DFT results

| Formula | Symmetry | System | Theory | Result |
|---|---|---|---|---|
| ZnTiO3 | R-3 | - | DFT-r2SCAN | mean atomic volume 10 Å³ per atom |
| LaLuH2O2S2 | Pm | - | DFT-HSE06 | calculated minimum direct band gap 4.011 eV |
| MnSn2 | No. 140 | +2.4% axial strain along [001] at fixed cross-section | SCAN | net spin moment 0.8 μ_B/atom |
| CaCd | Pnma | - | HISS | DOS within ~0.2 eV of E_F 0.570 states/eV per atom; G_Hill 15.01 GPa; VRH-averaged elastic modulus E 38.32 GPa; ν_H 0.276; longitudinal sound speed in the polycrystalline material 3.448 km s⁻¹; S-wave velocity of the polycrystalline material 1.917 km s⁻¹ |